DFT results

Within r²SCAN, La3NpP2N8 (P-3m1, #164) is found to have a ⟨V_Bader⟩(La) of 19.2 Å3, a ⟨V_Bader⟩(Np) of 14.6 Å3, a ⟨V_Bader⟩(P) of 3.5 Å3 and a ⟨V_Bader⟩(N) of 14.5 Å3.
SrFeOS (P2_1/m, #11) was studied in r²SCAN, where its ⟨V_Bader⟩(Sr) equals 17.6 Å3, its ⟨V_Bader⟩(Fe) equals 11.1 Å3, its ⟨V_Bader⟩(O) equals 13.7 Å3 and its ⟨V_Bader⟩(S) equals 29.2 Å3.
NiPt3Ge4 (Pm, #6) was studied in r²SCAN, where its ⟨V_Bader⟩(Ni) equals 12.0 Å3, its ⟨V_Bader⟩(Pt) equals 19.1 Å3 and its ⟨V_Bader⟩(Ge) equals 14.0 Å3.
Within r²SCAN, Cr2Pd9Bi (P4/mmm, #123) is found to have a ⟨V_Bader⟩(Cr) of 10.9 Å3, a ⟨V_Bader⟩(Pd) of 16.3 Å3 and a ⟨V_Bader⟩(Bi) of 18.1 Å3.